wurtzite AlN (P63mc), Be on Al's site next to Mg on Al's site, charge 0, spin 1, about C1 symmetry, nucleus: Al with 4 N at 1.87 to 1.92 Å, 3.79 Å from the atom with the most spin
functional: DD-PBE0 on HSE06 geometries
quadrupole coupling eQVzz/h of ²⁷Al: 5.48 MHz
net spin on the atom (in its Voronoi cell): 0.001 electrons

θ-Al<sub>2</sub>O<sub>3</sub> (C2/m), Vac<sub>Al</sub>-N<sub>O</sub> complex, charge 0, spin 1, on the Al site with 4 O at a mean 1.77 Å and the O site with 3 Al at a mean 1.83 Å, about Cs symmetry, nucleus: Al with 6 O at 1.84 to 2.02 Å, 2.64 Å from the atom with the most spin, mean of 2 alike
functional: HSE06 hybrid DFT
quadrupole coupling eQVzz/h of ²⁷Al: 3.70 MHz
field-gradient asymmetry η: 0.75
net spin on the atom (in its Voronoi cell): 0.013 electrons
net s spin on the atom (in its PAW sphere): 0.005 electrons
net p spin on the atom (in its PAW sphere): 0.006 electrons
net d spin on the atom (in its PAW sphere): 0.003 electrons